Simulation summary

| crystal | space group | system | method | remark | result |
|---|---|---|---|---|---|
| orthorhombic HgPb2F6(131) surface | #64 | - | DFT-r2SCAN | - | γ_surf 0.3 J/m2 |
| tetragonal Mn7C | #139 | - | DFT-r2SCAN | the magnetic order is undecided | net magnetic moment μ 0.4 μ_B/atom |
| MgB12H9 | C2/m | - | DFT-r2SCAN | - | formation energy per atom -0.3 eV/atom |
| rhombohedral CuFeSb | #160 | - | DFT-r2SCAN | - | formation energy per atom 0.2 eV/atom |
| rhombohedral In6Tl4HgCs8 | #148 | nonmagnetic calculation | r²SCAN+rVV10 | - | D_calc 5.40 g/cc; cohesive energy 1.95 eV/atom |
| trigonal Ta2BeO6 | #150 | - | DFT-r2SCAN | - | formation energy per atom -3.0 eV/atom |
| monoclinic NiYBO4 | #11 | - | r²SCAN+U | - | cell volume per atom 10 Å3/atom |
| FeRhIn6 | Pmn21 | - | DFT-r2SCAN | - | formation energy per atom -0.2 eV/atom |
| hexagonal Rh3BiS6 | #176 | - | r²SCAN+rVV10 | - | cell volume per atom 18 Å3/atom |
| hexagonal W2TiCoS6 | #189 | - | r²SCAN+rVV10 | - | D_calc 6.44 g/cc; ΔE vs. competing phases 167 meV atom⁻¹; cohesive energy 5.38 eV/atom; Fermi-level density of states 0.27 per eV per atom |
| orthorhombic beryllium silicon nitride | #26 | - | DFT-HSE06 | - | theoretical band-gap energy 6.4 eV |
| cubic IrCaAs | #198 | - | DFT-r2SCAN | - | intrinsic resistivity at 300 K 43 μΩ·cm |